DFT results

## monoclinic ZrO$_{2}$, $\mathrm{V_{O}}$-$\mathrm{Cl_{O}}$ complex, charge +2, spin 1/2, on the O site with 3 Zr at a mean 2.09 Å and the O site with 3 Zr at a mean 2.09 Å, about C1 symmetry, nucleus: Zr with 6 O at 2.05 to 2.27 Å, with the most spin
HSE06 results
remark: hardly checked against measurements for such a metal; the orbital term is left out, and may be large; the isotropic part lacks core polarization
axial ⁹¹Zr hyperfine coupling b (A∥ = a + 2b): -12.7 MHz